First-principles data

Calculations on manganese aluminum oxide spinel with r2SCAN+U yield an enthalpy of formation of -3.02 eV/atom. When it is measured, the formation enthalpy is -501.4 kcal/mol (spinel, 298 K).
With MPB, on r2SCAN with the gap of HSE06, we obtain for K4Ta3NbO12 (R-3m) a lower wavelength bound of a waveguide's anomalous-dispersion regime of 718 nm.
Calculations on Sc4Co4Ge7 (scandium cobalt germanide) (I4/mmm, tetragonal) with DFT (r2SCAN) yield a ratio of the second-largest to the largest principal plasma energy of 0.62, a solar-weighted absorptance of a planar surface of 47 %, a visible light transmittance of a film 10 nm thick of 28 %, a plasmonic quality factor −ε1/ε2 at 633 nm of 0.00, a reflectance (633 nm) of 46 % and a polarization contrast in reflectance at 633 nm of 4 points.
With DFT (r2SCAN), we obtain for Pd14GaSi (palladium gallium silicide) (P4/mmm, tetragonal) a magnetic moment of 0.00 μB/atom.